Simulation summary

formula & symmetry & case & method & remark & E$_{surf}$ [J/m²] \\
\hline
CoFeNi$_3$ & No. 160 & (11-20) surface plane, film thickness 6.1 Å & LDA & doubtful: it includes the strain energy of another functional's geometry & 3.4 \\
Cu$_2$MnS$_4$Si & No. 121 & (100) surface plane, film thickness 7.9 Å & PET-OMat-S (machine-learned potential) & - & 0.9 \\
Ag2HgGeS3Te & Cm & (010) surface, 12.0 Å film & r2SCAN & - & 0.3 \\
InPd$_3$ & No. 194 & (0001) surface plane, film thickness 11.3 Å & rev-vdW-DF2 & doubtful: it includes the strain energy of another functional's geometry & 1.4 \\
Ac$_2$H$_4$S$_2$Sr & No. 139 & (100) surface plane, film thickness 6.2 Å & PBEsol & - & 1.0 \\
Pd$_6$Sb$_2$Si & No. 189 & (10-10) surface plane, film thickness 18.1 Å & PBEsol & - & 1.0 \\
GaAlGe & F-43m & (110) surface, 4.4 Å film & PBEsol & - & 0.8 \\
CuSiY & No. 187 & (11-20) surface plane, film thickness 16.3 Å & r2SCAN & - & 1.7 \\